Computed values

the reaction Ru(OH)* → Ru* + OH* on Al/Ru-terminated RuAl(110) | rev-vdW-DF2 | Ru-O bond length in the transition state (breaking bond): 2.58 Å | magnitude of the TS imaginary frequency with the slab atoms held fixed: 154 cm⁻¹ | net Bader charge of the adsorbate at the transition state: -1.31 e | ΔZPE‡ (forward): 0.01 eV